Formula  Symmetry  System  Theory  Result
EuCa  P-6m2, hexagonal  (11-20) surface plane, 11.7 Å slab  DFT (PBE)  magnetization M 3.77 μB per atom
TiZrHf<sub>2</sub>O<sub>8</sub>  Pm, monoclinic  neutral oxygen monovacancy (next to 2 Hf and 1 Ti), cell size N<sub>atoms</sub> = 24  DFT (PBEsol)  average outward breathing displacement of the defect's nearest neighbours 0.008 Å; largest displacement of a host atom 0.145 Å
Al<sub>2</sub>YLaO<sub>6</sub>  R32, rhombohedral  mercury substituting for aluminum, 1 out of 8  DFT (PBEsol)  total magnetization of the cell 1 μ_B; maximum local spin moment 0.199 μ_B
Cd3ZnTe3Se  R3m  -  DFT (PBE)  volume per atom 32.9 Å^3/atom